Computed values

- tetragonal BaMn2PBi [#107]: DFT-PBEsol (remark: not the ground state; doubtful) magnetocrystalline anisotropy (positive for an easy axis) 0.367 meV/atom, magnetocrystalline anisotropy per volume (positive for an easy axis) 2.773 MJ/m³
- Co3Pd5 [P4/mmm]: DFT-PBEsol (remark: doubtful) magnetocrystalline anisotropy (positive for an easy axis) -0.069 meV/atom, magnetocrystalline anisotropy per volume (positive for an easy axis) -0.839 MJ/m³
- CoPd [P4/nmm]: DFT-PBEsol (remark: doubtful) magnetocrystalline anisotropy (positive for an easy axis) -0.093 meV/atom, magnetocrystalline anisotropy per volume (positive for an easy axis) -1.186 MJ/m³
- tetragonal InFeMn2N [#123]: DFT (LDA) (remark: doubtful) magnetocrystalline anisotropy (positive for an easy axis) 0.065 meV/atom, magnetocrystalline anisotropy per volume (positive for an easy axis) 0.969 MJ/m³, orbital moment of the most magnetic element 0.020 μB
- tetragonal PdNiCo2 [#129], on the lattice of Co2PtPd: DFT-PBEsol (remark: doubtful) magnetocrystalline anisotropy (positive for an easy axis) -0.050 meV/atom, magnetocrystalline anisotropy per volume (positive for an easy axis) -0.624 MJ/m³
- hexagonal Sn2GaFe3 [#191]: DFT-PBEsol (remark: not the ground state; doubtful: the k-mesh, or the interpolation on it, may be too coarse) magnetocrystalline anisotropy (positive for an easy axis) 0.126 meV/atom, magnetocrystalline anisotropy per volume (positive for an easy axis) 1.238 MJ/m³
- tetragonal ordered NiIr2Ga0.5Al0.5 [#123]: DFT-PBEsol (remark: doubtful) magnetocrystalline anisotropy (positive for an easy axis) 0.017 meV/atom, magnetocrystalline anisotropy per volume (positive for an easy axis) 0.215 MJ/m³
- tetragonal Pt4VGe3 [#139], on the lattice of VRu4Ge3: DFT-PBEsol (remark: doubtful) magnetocrystalline anisotropy (positive for an easy axis) 0.033 meV/atom
- orthorhombic PtCoMnHf [#47], on the lattice of VMnCoPt: DFT-PBEsol (remark: doubtful) magnetocrystalline anisotropy (positive for an easy axis) -0.185 meV/atom, magnetocrystalline anisotropy per volume (positive for an easy axis) -2.447 MJ/m³
- orthorhombic PtCoMnNb [#47]: GAM (remark: doubtful) magnetocrystalline anisotropy (positive for an easy axis) 0.133 meV/atom, magnetocrystalline anisotropy per volume (positive for an easy axis) 1.617 MJ/m³, orbital moment of the most magnetic element 0.025 μB
- TiTaFeCo [F-43m], -1% biaxial strain in the (001) plane: DFT (LDA) (remark: doubtful) magnetocrystalline anisotropy (positive for an easy axis) -0.029 meV/atom, magnetocrystalline anisotropy per volume (positive for an easy axis) -0.364 MJ/m³, orbital moment of the most magnetic element 0.041 μB, energy relative to the unstrained cell 1.378 meV/atom, mean in-plane stress, positive in tension -1.255 GPa
- Mn2AlIn [P4/mmm]: DFT-PBEsol (remark: doubtful) magnetocrystalline anisotropy (positive for an easy axis) -0.006 meV/atom, magnetocrystalline anisotropy per volume (positive for an easy axis) -0.067 MJ/m³
- tetragonal Al3Cr4Hf [#123]: DFT-PBEsol (remark: doubtful) magnetocrystalline anisotropy (positive for an easy axis) 0.124 meV/atom, magnetocrystalline anisotropy per volume (positive for an easy axis) 1.385 MJ/m³
- hexagonal Co2BaGe [#194], at 3 GPa: DFT (LDA) (remark: doubtful) magnetocrystalline anisotropy (positive for an easy axis) -0.033 meV/atom, magnetocrystalline anisotropy per volume (positive for an easy axis) -0.284 MJ/m³, orbital moment of the most magnetic element 0.018 μB
- tetragonal CuAuMn [#107]: DFT-PBEsol (remark: doubtful) magnetocrystalline anisotropy (positive for an easy axis) -0.133 meV/atom
- CoAg5 [P4/mmm]: DFT-PBEsol (remark: doubtful) magnetocrystalline anisotropy (positive for an easy axis) 0.025 meV/atom, magnetocrystalline anisotropy per volume (positive for an easy axis) 0.259 MJ/m³
- MnTeS2 [R-3m], +2% biaxial strain in the (0001) plane, other dimensions held: DFT (LDA) (remark: doubtful) magnetocrystalline anisotropy (positive for an easy axis) -0.172 meV/atom
- tetragonal Ni2PdPtMn2 [#123], at 2 GPa: DFT-PBEsol (remark: doubtful) magnetocrystalline anisotropy (positive for an easy axis) 0.194 meV/atom, magnetocrystalline anisotropy per volume (positive for an easy axis) 2.428 MJ/m³
- tetragonal CuNi4Pt3 [#139], at 5 GPa: DFT-PBEsol (remark: doubtful) magnetocrystalline anisotropy (positive for an easy axis) 0.555 meV/atom, magnetocrystalline anisotropy per volume (positive for an easy axis) 7.322 MJ/m³
- 1T-VTe2 [P-3m1], -3% biaxial strain in the (0001) plane: rev-vdW-DF2 (remark: doubtful) magnetocrystalline anisotropy (positive for an easy axis) -0.149 meV/atom
- AlB2-type chromium diboride, +3% biaxial strain in the (0001) plane, other dimensions held: BEEF-vdW (remark: doubtful) magnetocrystalline anisotropy (positive for an easy axis) 0.041 meV/atom, magnetocrystalline anisotropy per volume (positive for an easy axis) 0.814 MJ/m³, orbital moment of the most magnetic element -0.027 μB, energy relative to the unstrained cell 26.38 meV/atom, mean in-plane stress, positive in tension 17.53 GPa
- D03 triiron aluminide, -2% biaxial strain in the (111) plane: DFT (LDA) (remark: doubtful) magnetocrystalline anisotropy (positive for an easy axis) -0.011 meV/atom, magnetocrystalline anisotropy per volume (positive for an easy axis) -0.172 MJ/m³, orbital moment of the most magnetic element 0.017 μB, energy relative to the unstrained cell 14.28 meV/atom, mean in-plane stress, positive in tension -11.54 GPa [lab value: unstrained Fe3Al (D03, Fm-3m): magnetic anisotropy constant -0.019 MJ/m³ (80 K, ordered)]
- hexagonal NiCo3 [#187], at 16 GPa: DFT-PBEsol (remark: doubtful: differences from other cells or methods may come from unequal k-meshes, smearings or other settings) magnetocrystalline anisotropy (positive for an easy axis) 0.016 meV/atom, magnetocrystalline anisotropy per volume (positive for an easy axis) 0.264 MJ/m³
- hexagonal NiPtFe4 [#191], +2% biaxial strain in the (0001) plane: DFT-PBEsol (remark: doubtful) magnetocrystalline anisotropy (positive for an easy axis) -0.233 meV/atom, magnetocrystalline anisotropy per volume (positive for an easy axis) -3.154 MJ/m³
- orthorhombic PdPtCoFe [#47]: DFT-PBEsol (remark: doubtful) magnetocrystalline anisotropy (positive for an easy axis) 0.366 meV/atom, magnetocrystalline anisotropy per volume (positive for an easy axis) 4.493 MJ/m³
- tetragonal BiMnRb [#129]: WC (remark: not the ground state; doubtful) magnetocrystalline anisotropy (positive for an easy axis) -0.959 meV/atom, magnetocrystalline anisotropy per volume (positive for an easy axis) -4.688 MJ/m³
- MnAu [P4/mmm], on the lattice of MnPd: DFT-PBEsol (remark: doubtful) magnetocrystalline anisotropy (positive for an easy axis) -0.782 meV/atom, magnetocrystalline anisotropy per volume (positive for an easy axis) -8.989 MJ/m³
- L10 NiPt: DFT-PBEsol (remark: doubtful) magnetocrystalline anisotropy (positive for an easy axis) 0.542 meV/atom, magnetocrystalline anisotropy per volume (positive for an easy axis) 6.772 MJ/m³, orbital moment of the most magnetic element 0.019 μB
- Cr2NiAu [P4/mmm]: DFT-PBEsol (remark: doubtful) magnetocrystalline anisotropy (positive for an easy axis) 0.106 meV/atom, magnetocrystalline anisotropy per volume (positive for an easy axis) 1.326 MJ/m³
- trigonal CoIrRu [#156], at 4 GPa: DFT-PBEsol (remark: doubtful) magnetocrystalline anisotropy (positive for an easy axis) 0.203 meV/atom, magnetocrystalline anisotropy per volume (positive for an easy axis) 2.585 MJ/m³
- trigonal Pd3NiCo2 [#156], on the lattice of Co2NiCu3: DFT-PBEsol (remark: doubtful) magnetocrystalline anisotropy (positive for an easy axis) 0.116 meV/atom, magnetocrystalline anisotropy per volume (positive for an easy axis) 1.713 MJ/m³
- tetragonal Al4SnFe5 [#123], on the lattice of Fe5GaAl4: DFT-PBEsol (remark: doubtful) magnetocrystalline anisotropy (positive for an easy axis) 0.014 meV/atom, magnetocrystalline anisotropy per volume (positive for an easy axis) 0.188 MJ/m³